Calculated properties

intermetallic TaPt (P4/mmm, tetragonal)
functional: DFT (LDA)
cell volume per atom: 15.6 Å^3/atom

strontium calcium silver antimonide SrCaAgSb (F-43m, cubic)
functional: AM05
cell volume per atom: 28.1 Å^3/atom

zinc scandium indium oxide Zn2Sc3InO8 (R-3m, rhombohedral)
functional: DFT-PBEsol
shear modulus (VRH average): 69.92 GPa
Hill-averaged Young's modulus: 182.8 GPa
single-crystal elastic constant C11: 267.3 GPa
single-crystal elastic constant C12: 111.4 GPa
single-crystal elastic constant C13: 100.8 GPa

intermetallic TaIr (Pnma, orthorhombic)
functional: DFT-PBEsol
average DOS within approximately ±0.2 eV of the Fermi level: 0.558 states/eV per atom
shear modulus (VRH average): 96.09 GPa
Hill-averaged Young's modulus: 257.0 GPa
ΔE relative to P4/mmm: 33.69 meV atom⁻¹
Voigt-Reuss-Hill Poisson ratio ν_VRH: 0.337
longitudinal wave velocity of the polycrystalline aggregate: 4.481 km/s

MgTiCu4 (F-43m)
functional: DFT-HSE06
bulk modulus B: 113 GPa

zirconium telluride ZrTe (P4/nmm, tetragonal), under biaxial strain of +2.4% in the (001) plane
functional: HSE06+D3(BJ)
theoretical E_gap: 0.00 eV

Cu2SiSTeSe (P2_1, monoclinic)
functional: DFT-PBEsol
remark: doubtful: two programs disagree under PBEsol
average electron effective mass: 0.48 m_0

molybdenum carbide MoC (Cmcm, orthorhombic), fixed MoB cell
functional: DFT (LDA)
average DOS within approximately ±0.2 eV of the Fermi level: 0.498 states/eV per atom
average electron speed at the Fermi level: 5.217 10⁵ m/s

ordered GeS0.8Te0.2 (C2/m, monoclinic)
functional: PET-OMAD-S (machine-learned potential)
E_form: -0.22 eV atom⁻¹

ZrPt2S3Se3 (P3m1, trigonal)
functional: DFT-r2SCAN
remark: doubtful: it includes the strain energy of another functional's geometry
E_form: -0.80 eV atom⁻¹

zinc silicide Zn2Si (Fm-3m, cubic)
functional: WC
average DOS within approximately ±0.2 eV of the Fermi level: 0.210 states/eV per atom
average electron speed at the Fermi level: 10.36 10⁵ m/s

intermetallic CaIr2Al3 (P4/mmm, tetragonal)
functional: rev-vdW-DF2
bulk modulus B: 117 GPa

barium platinum arsenide BaPtAs2 (P2/m, monoclinic)
functional: DFT-PBEsol
bulk modulus B: 63 GPa

intermetallic WRu2Zn (Fm-3m, cubic), external pressure of 10 GPa
functional: DFT (LDA)
cell volume per atom: 13.1 Å^3/atom

ordered Mg0.75Zn0.25Se (I-42m, tetragonal)
functional: DFT-PBEsol
remark: without LO-TO splitting
highest Γ-point phonon frequency: 303 cm-1

Ti3CN2 (I4/mmm, tetragonal)
functional: LAK
average DOS within approximately ±0.2 eV of the Fermi level: 0.339 states/eV per atom